[LAK ΔSCF on r2SCAN geometries] amorphous InGaZnO4 (a-InGaZnO4), O atom (neighbours Zn at 1.89 Å (which has 4 O), Ga at 1.89 Å (5 O), In at 2.20 Å (6 O), In at 2.49 Å (5 O); 3.98 Å from the defect) at an O vacancy holding one H (charge +1; as H on metal; the missing O was bonded to 3 In and 1 Zn; nearest metals Zn at 2.1 Å, In at 2.1 Å, In at 2.6 Å, In at 2.8 Å and Ga at 3.0 Å) (remark: not checked against measurements; a learned potential made the glass; the structure isn't a minimum in HSE06; without the cell's charged background, about 0.2 eV higher per unit of positive charge): O 1s core-level binding energy shift relative to the O average in the defect-free film = -0.19 eV
[PBEsol] alpha-cristobalite SiO2 (101) surface carrying 4.9 × 10¹⁴ single silanols/cm², band of the Si-O stretch of OH bonded to Si (mixed with the motion of the slab's own bonds; the lower in wavenumber of 2 such; one mode per cell) at the reacting site after the step O-H* + SiMe2(NMe2)2 → O-SiMe(NMe2)2* + CH4, 1.6 nm² surface cell (remark: not checked against measurements; the product may have lower forms; rough, from few k-points): integrated IR absorption intensity per cell, summed over both in-plane polarisations = 220 km/mol